Computed values

r²SCAN+rVV10 predicts that a C atom (in CO; bonded to O, and to Ru of the surface) of reacted W(CO)6 (split into C5O5W (on Ru) and CO (on Ru)) on Ru(0001), with a quarter layer of O in hcp hollows (2×2) (coverage 0.99 per nm²) (remark: other products may be lower) has a C-O bond distance of 1.15 Å, a C–Ru bond length to the surface of 1.89 Å and a z − z(top heavy atom of the adsorbate-free surface) of 0.8 Å.

r²SCAN with semicore states gives an O atom (bonded to 1 In, 1 Ga and 2 Zn at 1.87 to 2.17 Å) in a-In–Ga–Zn–O with cation ratio In:Ga:Zn = 1:1:2 (defect-free, quenched sample 2) (remark: such values missed their lab check; a learned potential made the glass; the sign means little, as η is near 1) a NQCC C_Q for ¹⁷O of 2.02 MHz.

RPBE-D3//r²SCAN+rVV10 gives NH₂ on partially silylated alpha-cristobalite SiO₂(101) with 2.4 OSiMe3 and 2.4 OH per nm² (coverage 0.61 per nm², reacted: its N on 1 Si, CH3 came loose from the slab, and in the surface 1 Si-C bond opened) (remark: not checked against measurements; one of several forms of this termination; other products may be lower) a reaction energy for chemisorption from the gas, with reaction at the surface (negative = exothermic) of -0.85 eV.

r²SCAN+rVV10 predicts that the etch step (*Si)2(*SiCl)CCl + HCl(g) → (*Si)(*SiCl)CHCl + *SiCl (HCl breaking the C-Si back bond; C in place of the reacting Si atom) on Cl-terminated Si(100)-(2×1) (one Cl per dimer atom) (1.18 nm² cell) has a Δμ⊥ per cell (initial surface → TS, outward positive) of -0.03 e Å, a charge q on the reacting Si at the TS geometry by Hirshfeld partitioning of 0.11 e, a charge q on the reacting C at the TS geometry by Hirshfeld partitioning of -0.15 e, a charge q on the reacting Cl at the TS geometry by Hirshfeld partitioning of -0.11 e, a charge q on the reacting H at the TS geometry by Hirshfeld partitioning of 0.01 e and a change in surface-normal dipole per cell with products adsorbed vs. the pre-reaction surface (outward positive) of -0.03 e Å.

DD-r²SCAN predicts that a substitutional Y impurity at the Hf site in ferroelectric orthorhombic hafnium dioxide (net spin 2 μB at charge +1 and 1 μB at charge 0) (remark: the same atoms are lower as another defect; from an extrapolated curve; such barriers missed their lab check, and real ones can be far lower) has a classical hole trapping barrier from configuration-coordinate potential energy curves, defect charge 0 before capture of 0.02 eV and a Marcus barrier for hole capture in charge state 0 of 0.03 eV.

DFT (r2SCAN) predicts that an O atom (bonded to 3 In and 1 Ga; to 3 In without the defect; 2.74 Å from the defect) at interstitial H (charge -1; as H on metal; nearest metals Zn at 1.6 Å, In at 1.8 Å, In at 3.4 Å, In at 3.4 Å and Zn at 3.4 Å) in amorphous phase of InGaZnO₄ (3 K/ps quench) (remark: not checked against measurements; a learned potential made the glass; usually not the lowest form at this charge; includes a lasting rearrangement of the glass; without the cell's charged background, about 0.2 eV higher per unit of positive charge; with the core hole its sign may differ) has an initial-state O 1s core-level binding energy shift relative to the O average in the defect-free film of -0.24 eV and a change in the atom's initial-state O 1s binding energy on introducing the defect of 0.31 eV.

hybrid DFT (HSE06) predicts that interstitial H near the interface of amorphous Al2O3 on amorphous SiO2 (1.5 Å into the amorphous SiO2 from interface 2, bonded to 1 O at charge +1, bonded to 1 Al at charge -1) (remark: one site in one model; shallow levels aren't counted) has an equilibrium trap charge state with EF at Ev of a-Al₂O₃ of 1 e and a q at EF = E_CBM of amorphous Al₂O₃ of -1 e.

r²SCAN+rVV10 predicts that an isolated slab with 6 metal-atom layers built from bulk ferroelectric Pca21 ZrO₂ in the (010) orientation (polar axis c, with 1 HF taken up on each face per 27 Å² cell) (remark: not checked against measurements) has a cation interlayer distance d_1,2, counted from the surface and averaged over the two sides of the slab of 2.325 Å, a cation interlayer distance d_2,3, counted from the surface and averaged over the two sides of the slab of 2.711 Å and a cation interlayer distance d_3,4, counted from the surface and averaged over the two sides of the slab of 2.344 Å.

optB86b-vdW on r²SCAN geometries gives vacancy-mediated migration of Ru in divanadium nitride (V₂N) in P-31m (on V's site, paired with a vacancy of V) (remark: the same calculation in r2SCAN missed its lab check; a lower path may be missing) an activation energy for diffusion with a frozen-in vacancy concentration of 2.24 eV.

r²SCAN+rVV10 predicts that a Cl atom (in Cl2HHfO; bonded to Hf; accepting an H bond from O; Cl-Hf 2.46 Å) of the adsorbed product of the step O-HfCl3* + H2O → O-HfCl2(OH)* + HCl (earlier: HfCl4 binds at O-H and loses Cl as HCl) on hydroxylated α-Al₂O₃(0001) slab carrying 15.3 bridging OH groups per square nanometer of surface (coverage 0.73 per nm²) (remark: the product may have lower forms) has a r(H···A) as hydrogen-bond acceptor from O–H of 2.40 Å and a z − z(top heavy atom of the adsorbate-free surface) of 2.8 Å.

B3LYP-D4/C-PCM gives the second transition state for H₃PO₄-assisted hydrolysis of the Si–N bond in the silicon nitride cluster model Si(NHSiH₃)(NH₂)₂-NH₂ in aqueous solution (3 further explicit waters, etchant at 1 mol/L, associative path; at this point: 2 H transfers) a Si–N(leaving group) distance of 1.768 Å and a modulus of the imaginary frequency ωi of 742 cm^-1.

scalar-relativistic LDA gives an isolated system of one neutral palladium atom and one neutral antimony atom (lowest electronic state found, relative to the separate atoms) (remark: not checked against measurements) an interatomic potential at 2.4 Å of -2.878 eV.

optB88-vdW//rev-vdW-DF2 predicts that the reaction Ni(Me-amd)* → Ni* + Me-amd* on Ni-terminated δ-Ni2Si(100) (axes b < a < c) (Me-amd: N,N'-dimethylacetamidinate) (remark: this method puts whole depositions too far uphill) has an energy of reaction with all species adsorbed separately of 0.05 eV.

PBE0-D3(BJ)//ωB97X-D3(BJ) predicts that gaseous GaCl(NMe3) (name: chloro(trimethylamine)gallium) (remark: not checked against measurements) has an ionisation energy (vertical) of 8.13 eV and an adiabatic ionisation potential (AIP) of 7.58 eV.

r²SCAN-D4/SMD//B3LYP-D4 predicts that the aqueous cleavage of the Si-Ge bond of SiH(GeH3)(SiH3)-GeH3 (a cluster model of SiGe) by F⁻ (3 further explicit waters, etchant at 1 mol/L, associative path) (remark: this method missed its lab check) has a ΔG of the reactant complex vs. separated reactants (25 °C) of 34.2 kJ/mol, a free energy of the Si–F bond-forming transition state TS1 relative to the isolated reactants at 25 °C of 56.8 kJ/mol, a Gibbs energy change from the separated reactants to the first intermediate (adduct) at 25 °C of 51.2 kJ/mol, a free energy of intermediate 2, with the bond cleaved and a new group on the centre, relative to the isolated reactants at 25 °C of 78.0 kJ/mol, a G(TS3) − ΣG(isolated reactants) for Si–O bond making with H transfer at 25 °C of 90.9 kJ/mol and a product-complex free energy at 25 °C, referenced to the free reactants of -2.1 kJ/mol.

PBEsol on r²SCAN geometries gives a substitutional Zn impurity at the Sc site in scandium trialuminide (Al₃Sc) in Pm-3m (remark: not checked against measurements) a defect formation energy of dissolved Zn, chemical potentials fixed by bulk Zn and bulk Sc of 2.75 eV.